Calculated properties

crystal & space group & system & theory & remark & ε_eng at peak tensile stress [%] \\
\hline
WS2 & P63/mmc & 2H polytype, in tension along [2-1-10], other stresses relaxed & r²SCAN+rVV10 & not checked against measurements; the structure may change to another form before the highest stress & 22.5 \\
Mo2C & Pbcn & ζ-Fe2N-type structure, axes a < c < b, in tension along [001], other stresses relaxed & DFT (PBEsol) & not checked against measurements; in r2SCAN an instability sets in before the peak & 22.5 \\